Calculated properties

[r2SCAN] rhombohedral BCl2CsO3Zn2 (space group #155): centre of the most intense infrared absorption band = 1256 cm⁻¹, infrared intensity I_IR of the strongest IR-active phonon = 2802 km/mol, total IR intensity = 4168 km/mol, highest infrared-active longitudinal optical mode frequency = 1313 cm⁻¹
[r²SCAN+rVV10 and r²SCAN] Cu2CrS4 (space group P-42m): centre of the most intense infrared absorption band = 481 cm⁻¹, infrared intensity I_IR of the strongest IR-active phonon = 431 km/mol, total IR intensity = 681 km/mol, highest infrared-active longitudinal optical mode frequency = 491 cm⁻¹